DFT results

With PBEsol ΔSCF on r²SCAN+rVV10 geometries, we obtain for a C atom (bonded to H, O and 2 C) of intact adsorbed AlMe2(OiPr) on bare Cu(111) (coverage 0.67 per nm²) (remark: its lab check passed, but had no case like this) a C 1s core-level binding energy relative to EF (calibrated against one experimental peak) of 286.10 eV.
With RPBE-D3//r²SCAN+rVV10, we obtain for Ti(OiPr)4 adsorbed on fluorinated rutile SnO2(110), with 4.7 terminal F and 4.7 bridging F per nm² (coverage 0.58 per nm², intact) (remark: not checked against measurements; the gap nearly closes, so it's sensitive to the cell and method; depends on the slab's thickness) an electronic adsorption energy ΔE_ads, exothermic negative of -1.29 eV.
Calculations on one extra Ir atom in carbon-doped silicon oxide (SiCOH) with a 1:3 methyl-to-Si ratio (mean over cells' lowest sites) with r²SCAN+rVV10 on r²SCAN geometries (remark: not checked against measurements; the glass is a bond-switching model; inside a band) yield a (+1/+2) defect level above the top of the valence band of -0.26 eV.
With PBEsol + Landauer transport, we obtain for the bcc W Σ5 (310)[001] symmetrical tilt grain boundary containing B (interstitial, 6.3 solute atoms per nm²) (remark: the same calculation in r2SCAN missed its lab check on pure metals' clean boundaries; the solute changed the boundary's structure; may not be converged) an excess specific resistance relative to the clean boundary of 1.02 fΩ m², a RA of 2.04 fΩ m², a mean electron reflectance of 66.0 % and a Landauer conductance per unit area of 0.3231 ×10¹⁵ S/m².
Calculations on Cu diffusion in fcc Ir (bulk) with GGA-PBEsol (remark: the same calculation in r2SCAN missed its lab check) yield a migration energy of the substitutional copper–iridium vacancy complex of 2.46 eV.
Calculations on the Ca_Ga-Li_Ga associate in beta-gallium sesquioxide in C2/m, no. 12 (charge 0, spin 1/2, on the Ga site with 4 O at a mean 1.84 Å and the Ga site with 6 O at a mean 2.00 Å, about C1 symmetry, nucleus: Ga with 6 O at 1.92 to 2.18 Å, 2.18 Å from the atom with the most spin) with PBEsol on HSE06 geometries yield a ⁶⁹Ga nuclear quadrupole coupling eQV_zz/h of 16.6 MHz and a Voronoi atomic spin population ρ of 0.000 electrons.
With r²SCAN on r²SCAN+rVV10 geometries, we obtain for a surface O atom (bonded to H and Zr, and to Si of the adsorbate; 0.6 Å above the adsorbate-free surface's top heavy atom) beside intact adsorbed SiH4 on hydroxyl-covered monoclinic ZrO2(-111) with a bridging OH density of 4.5 × 10¹⁴ cm⁻² (coverage 0.75 per nm²) (remark: a bond of the surface opens) a net Bader charge of the oxygen atom in the ground state of -1.40 e and a net Bader charge of the core-ionized oxygen atom, core-hole charge included of -0.90 e.
Calculations on SiClOCH(CH3)2* dissociation to SiOCH(CH3)2* + Cl* on the Ti5Si3(0001) surface exposing both Si and Ti with harmonic transition-state theory on optB88-vdW//rev-vdW-DF2 (remark: the same calculation in rev-vdW-DF2 missed its lab check on barriers; the program warned about an electronic state; the barrier may be far too high, as the top wasn't joined to the reactant; no saddle, as the path falls straight to the products) yield a log10 of the rate constant of the forward reaction in s⁻¹ at 200 °C of 3.0, a log10 of the rate constant of the forward reaction in s⁻¹ at 300 °C of 4.7, a log10 of the rate constant of the forward reaction in s⁻¹ at 400 °C of 6.0 and a log10 of the reverse rate constant in s⁻¹ at 300 °C, per site at unit coverages of -2.1.
Calculations on N on O's site next to Si on Hf's site in HfO2 in Pca21 (charge 0, spin 1/2, on the O site with 3 Hf at a mean 2.10 Å, about C1 symmetry, nucleus: Hf with 6 O at 2.10 to 2.22 Å and 1 N at 2.24 Å, 2.24 Å from the atom with the most spin) with DD-PBE0 on HSE06 geometries (remark: this charge is never the stable one; the electron may be partly the host's own) yield a Voronoi atomic spin population ρ of -0.003 electrons.
Calculations on gaseous W(PF3)4⁻ (anion of: tetrakis(trifluorophosphine)tungsten) with ωB97M-V//ωB97X-D3(BJ) yield a multiplicity of the electronic ground state of 2.
With TASK, we obtain for S_O near the amorphous HfO2/MoS2 monolayer heterointerface (0.9 Å into the amorphous HfO2 from interface 2, at a site bonded to 3 Hf) (remark: one site in one model; a metastable level in HSE06; includes a wider rearrangement of the stack; not converged with the cell's size; the same calculation in HSE06 missed its lab check) a Fermi level at the +4/+3 charge-state crossover, relative to the monolayer MoS2 VBM of 1.59 eV.
Calculations on CH3O adsorbate on Ru(0001) predosed with 1.3 cod per square nanometre (1.59 nm² cell, cod: 1,5-cyclooctadiene) with rev-vdW-DF2 (remark: this method missed its lab check on clean surfaces; the clean surface's cell may differ in width) yield a ΔΔE_ads vs. clean surface (positive = weaker binding) of 0.13 eV.